At the r2SCAN+rVV10 level, a shorted capacitor of wurtzite Al0.67Sc0.33N (0001) between Mo(110) electrodes (8 cation planes thick, ordered alloy with zigzag chains of the rarer cation, bcc Mo strained to fit the film, abrupt single-domain model, polarized from bottom to top, with one N vacancy in the layer of cation plane 3 from the bottom, one per 83 Å², neutral cell) (remark: not checked against measurements) shows a minimum vacancy–scandium separation after structural relaxation of 2.09 angstrom and a minimum vacancy–aluminum separation after structural relaxation of 1.92 angstrom.